Computed values

Formula  Space group  Case  Functional  Result
Mo₂O₅ (molybdenum(V) oxide)  Cccm  -  DFT-HSE06  average altermagnetic spin splitting (HSE06) 0.366 eV
CeTiGe₂  P2₁/m  -  DFT-r2SCAN  maximum on-site magnetic moment 0.93 Bohr magnetons; magnetisation μ0M 0.01 T; magnitude of the spin polarization at the Fermi level 6 %
Sr2InGaO5  P21/c  -  DFT-r2SCAN  magnetic moment per atom 0.00 μB/atom
NiPd₂Zn  P4/mmm  double counting: fixed, bands: r2scan, kelvin: 600  r2SCAN+DMFT at 600 K with a fixed double counting, paramagnetic  PM-state E_gap (DMFT) 0.0 eV; largest screened local moment along one axis from paramagnetic DMFT 0.55 Bohr magnetons; largest equal-time local moment along one axis in DMFT 1.00 Bohr magnetons